reaction TiCpCl2* → TiCl2* + (Cp)* on Si-terminated C54-TiSi2(111) by harmonic transition-state theory on optB88-vdW//rev-vdW-DF2 (remark: the same calculation in rev-vdW-DF2 missed its lab check on barriers; the saddle is mainly another motion than the bond's breaking) → base-10 logarithm of the forward reaction rate constant in s⁻¹ at 200 °C 2.7, base-10 logarithm of the forward reaction rate constant in s⁻¹ at 300 °C 4.6, base-10 logarithm of the forward reaction rate constant in s⁻¹ at 400 °C 5.9
one Fe atom on suspended single-layer 1H-WS2 with one O substituting for S on the upper side, at the saddle point for penetration through the sheet by r²SCAN+rVV10 → height above the mid-plane of the sheet -0.02 Å, electrons lost by Fe according to Bader charge analysis 0.55 e, Hirshfeld atomic spin moment, Fe 1.75 Bohr magnetons, net magnetic moment (spin) 2 Bohr magnetons, minimum Fe–O distance 2.12 Å, minimum Fe–W distance 2.22 Å
gaseous Al(NEt2), name: (diethylamido)aluminium by ωB97X-D3(BJ) → Al-N internuclear distance 1.819 Å
bare RuAl(110) surface, Br atom (bonded to Si; one of 2 alike) of intact adsorbed SiBr4, adsorbed at an areal density of 1.00/nm² by PBEsol ΔSCF on r²SCAN+rVV10 geometries (remark: not checked against measurements; at best metastable, as a reacted form is lower; a charge-transfer final state, so the main line may lie higher) → Br 3d5/2 BE shift (after adding the work function of the surface without adsorbates, reference: Br attached to Si in SiBr4 vapor) -1.48 eV